Simulation summary

- p(2×2) asymmetric-dimer reconstruction of clean Si(100), B atom (bonded to 3 Cl, and to Si of the surface) of intact adsorbed BCl3, coverage = 0.85/nm2: r2SCAN ΔSCF on r2SCAN+rVV10 geometries (remark: its lab check passed, but had no case like this; at best metastable, as a reacted form is lower) B 1s core-electron binding energy (CEBE) from the adsorbate-free substrate's vacuum level on a scale anchored to one measured line 195.53 eV
- intermetallic BaZnSn (space group P6_3/mmc), relaxed using the r2SCAN functional: r2SCAN meta-GGA vF (Fermi-surface average) 4.83 ×10⁵ m/s
- isolated neutral In–W atom pair, energies in the center-of-mass system, collision at zero impact parameter, lowest state found: scalar-relativistic MP2 (remark: not checked against measurements; lacks spin-orbit coupling, which matters here; less sure, as one determinant describes the pair poorly) r_min at 10 eV 1.783 Å
- isolated neutral S–Ga atom pair, energies in the center-of-mass system, collision at zero impact parameter, lowest state found: scalar-relativistic Hartree-Fock (remark: not checked against measurements) r_min at 1000 eV 0.4958 Å, r_min at 3000 eV 0.3285 Å
- alpha-quartz SiO2 (space group P3221), interstitial N, in its lowest form at each charge: HSE06 hybrid DFT (remark: not checked against measurements) (+/0) donor level above the valence band 2.29 eV, shift per unit pressure of the (+1/0) defect level measured from the valence band edge, ET − EV 16 meV/GPa, pressure dependence of the (+1/0) level depth below EC, d(EC − ET)/dP 89 meV/GPa
- amorphous Ga-Zn oxide (Ga:Zn = 1:2), Zn atom (neighbours O at 1.84, 1.85 and 1.94 Å; nearest metal Zn at 2.74 Å; 2.49 Å from the defect) at an O vacancy (charge +1; the missing O was bonded to 1 Ga and 2 Zn; nearest metals Zn at 1.7 Å, Ga at 1.9 Å, Zn at 2.5 Å, Zn at 3.4 Å and Zn at 3.4 Å): HSE06 on r2SCAN geometries (remark: not checked against measurements; a learned potential made the glass; the isotropic part lacks core polarization; this form is never the stable one in HSE06) isotropic HFCC of ⁶⁷Zn -4.2 MHz, principal value of A(⁶⁷Zn) with the smallest magnitude -2.9 MHz, intermediate-magnitude principal component of the zinc-67 hyperfine interaction -4.6 MHz, largest-magnitude ⁶⁷Zn A-tensor principal component -5.1 MHz
- A-lanthanum(III) oxide, Cl interstitial, under the most favourable growth conditions for the dopant, Δμ_Cl = -1.87 eV relative to the elemental phase: r2SCAN with HSE06 band edges (remark: a lower state may be missing; the guest may have taken a host atom's site; not checked against measurements) defect formation energy at the valence band maximum (q = +2) 0.30 eV, defect formation energy at the valence band maximum (q = 0) 3.57 eV
- Al at the coherent Cu(111)–2 ML h-BN interface, substitutional at the Cu site under greatest compression, 0.66 nm² per solute, 1:1 supercell matching, rotation 0°, in-plane strain in BN of 0.7% and 0.7%: r2SCAN+rVV10 (remark: not checked against measurements; an idealized interface, with no sites tried inside the BN) E_seg relative to a substitutional site in bulk Cu (negative if bound) 0.08 eV